DFT results

## rhombohedral As2 Ba2 O8 Sr1 in No. 166
DFT (r2SCAN) results
me*: 0.43 m_0

## TiPtSSe3 in Pm
optB88-vdW results
frequency of the lowest Γ-point optical mode (negative values denote imaginary frequencies): 87.34 cm-1